{"compound": "TiTaMoAl", "space_group": "P4mm, No. 99", "method": "GAM", "remark": "doubtful: it includes the strain energy of another functional's geometry", "formation energy [eV/atom]": -0.27}
{"compound": "Mg5AgZn2", "space_group": "I4/mcm, No. 140", "method": "LDA", "remark": "doubtful: it includes the strain energy of another functional's geometry", "formation energy [eV/atom]": -0.10}
{"compound": "Hf4TaSb4", "space_group": "I4/m, No. 87", "method": "PET-MAD-S 1.6 (machine-learned potential)", "formation energy [eV/atom]": -0.51}
{"compound": "Na2TiF6", "space_group": "P-31m", "method": "SevenNet-0 (machine-learned potential)", "formation energy [eV/atom]": -3.17}
{"compound": "Te6AsP7", "space_group": "Pm", "method": "HSE06+D3(BJ)", "remark": "doubtful: it includes the strain energy of another functional's geometry", "formation energy [eV/atom]": 0.24}
{"compound": "Ag4SnSe5", "space_group": "I4/m, No. 87", "method": "BEEF-vdW", "remark": "doubtful: it includes the strain energy of another functional's geometry", "formation energy [eV/atom]": -0.11}
{"compound": "SrCa3Cu2Sb2", "space_group": "P-4m2", "method": "HSE06", "formation energy [eV/atom]": -0.61}
{"compound": "RaMg2S3", "space_group": "Immm, No. 71", "method": "PBEsol", "formation energy [eV/atom]": -1.65}